At the PBEsol level, the (100) face of PbBe2LiGe (P4/nmm, #129) (5.9-Å-thick slab) (remark: doubtful: it includes the strain energy of another functional's geometry) shows a surface energy of 0.6 J/m2.

At the LDA level, the (110) face of CuAgTi2 (P4mm, #99) (8.9-Å-thick slab) (remark: doubtful: it includes the strain energy of another functional's geometry) shows a surface energy of 2.0 J/m2.

At the LDA level, the (11-20) surface of Pb2SSe (R-3m) (8.6 Å film) (remark: doubtful: it includes the strain energy of another functional's geometry) shows a surface energy of 0.4 J/m2.

At the vdW-DF-C09 level, the (11-20) surface of CdPbSSe (R3m) (6.1 Å film) (remark: doubtful: it includes the strain energy of another functional's geometry) shows a surface energy of 0.6 J/m2.

At the MACE-MPA-0+D3(BJ) (machine-learned potential) level, the (010) surface of MgHf2O5 (Cmcm) (10.3 Å film) shows a surface energy of 1.8 J/m2.

According to PBEsol, the (110) face of Al4PtCoRu2 (P4/mmm, #123) (10.5-Å-thick slab) has a surface energy of 2.2 J/m2.

According to EAM (force field), the (111) face of body-centered cubic gold (4.8-Å-thick slab) has a surface energy of 1.6 J/m2. In the lab, Au (fcc, Fm-3m) shows a mean surface energy of 1.4 J/m².

At the PBE level, the (110) face of zinc-blende aluminium arsenide (4.1-Å-thick slab) shows a surface energy of 0.6 J/m2.